{"compound": "glassy InGaZnO4", "system": "O atom (neighbours Ga at 1.87 Å (which has 3 O), Zn at 1.98 Å (4 O), Zn at 2.01 Å (4 O), Zn at 2.11 Å (6 O); 2.68 Å from the defect) at an O vacancy (charge +1; the missing O was bonded to 1 In, 1 Ga and 1 Zn; nearest metals Ga at 1.7 Å, Zn at 2.1 Å, In at 2.2 Å, Zn at 2.8 Å and Zn at 3.0 Å)", "method": "LAK on r2SCAN geometries", "remark": "not checked against measurements; a learned potential made the glass; this form is never the stable one in HSE06", "A_iso(¹⁷O) [MHz]": -35.6, "smallest-magnitude ¹⁷O A-tensor principal component [MHz]": -25.8, "¹⁷O hyperfine principal value (intermediate in magnitude) [MHz]": -25.9, "principal value of A(¹⁷O) with the largest magnitude [MHz]": -55.2}